c-HfO2 was studied in GGA-PBEsol, where its total energy with respect to the P21/c structure equals 69.46 meV per atom.